Simulation summary

| compound | space group | functional | result |
|---|---|---|---|
| Cu | P6/mmm | DFT-r2SCAN | mean Bader atomic volume of copper 11.6 Å³ |
| monoclinic CaBiFeO5 | P2_1/c, no. 14 | r²SCAN+U | mean Bader atomic volume of calcium 12.8 Å³; mean Bader atomic volume of bismuth 13.7 Å³; mean Bader atomic volume of iron 9.4 Å³; mean Bader atomic volume of oxygen 17.2 Å³ |
| hexagonal PtAl6Si2 | P-62m, no. 189 | DFT-r2SCAN | mean Bader atomic volume of platinum 35.9 Å³; mean Bader atomic volume of aluminum 8.6 Å³; mean Bader atomic volume of silicon 28.6 Å³ |
| tetragonal Ca2LaMg | P4mm, no. 99 | DFT-r2SCAN | mean Bader atomic volume of calcium 27.3 Å³; mean Bader atomic volume of lanthanum 50.0 Å³; mean Bader atomic volume of magnesium 44.2 Å³ |
| hexagonal NiGe | P6/mmm, no. 191 | DFT-r2SCAN | mean Bader atomic volume of nickel 11.2 Å³; mean Bader atomic volume of germanium 16.6 Å³ |
| tetragonal CuMgNiF6 | P4_2nm, no. 102 | r²SCAN+U | mean Bader atomic volume of copper 8.8 Å³; mean Bader atomic volume of magnesium 4.5 Å³; mean Bader atomic volume of nickel 8.8 Å³; mean Bader atomic volume of fluorine 12.9 Å³ |
| rhombohedral K4Ce3VO8 | R-3m, no. 166 | r²SCAN+U | mean Bader atomic volume of potassium 18.8 Å³; mean Bader atomic volume of cerium 17.2 Å³; mean Bader atomic volume of vanadium 12.3 Å³; mean Bader atomic volume of oxygen 15.8 Å³ |
| orthorhombic Y3Mg2Rh3Zn | Amm2, no. 38 | DFT-r2SCAN | mean Bader atomic volume of yttrium 16.1 Å³; mean Bader atomic volume of magnesium 7.2 Å³; mean Bader atomic volume of rhodium 33.0 Å³; mean Bader atomic volume of zinc 17.6 Å³ |
| Ca2Al | Pnma | DFT-r2SCAN | mean Bader atomic volume of calcium 17.6 Å³; mean Bader atomic volume of aluminum 56.5 Å³ |
| tetragonal Ta5NbMo4 | P4/mmm, no. 123 | DFT-r2SCAN | mean Bader atomic volume of tantalum 16.1 Å³; mean Bader atomic volume of niobium 17.1 Å³; mean Bader atomic volume of molybdenum 17.9 Å³ |
| TaNi2Te2S | P21/m | r²SCAN+rVV10 | mean Bader atomic volume of nickel 12.2 Å³; mean Bader atomic volume of tantalum 13.9 Å³; mean Bader atomic volume of tellurium 32.2 Å³; mean Bader atomic volume of sulfur 24.1 Å³ |
| orthorhombic perovskite TbRhO3 | - | DFT-r2SCAN | mean Bader atomic volume of terbium 12.9 Å³; mean Bader atomic volume of rhodium 11.6 Å³; mean Bader atomic volume of oxygen 10.9 Å³ |